Simulation summary

| Formula | Space group | Theory | Hole mass (at 9° from [111]) [m_e] | Hole mass (at 7° from a) [m_e] | Hole mass (at 7° from [01−1]) [m_e] |
|---|---|---|---|---|---|
| C<sub>5</sub>H<sub>7</sub>N<sub>3</sub>OS | P-1 | r2SCAN+rVV10 | 2.8 | 9.3 | 22 |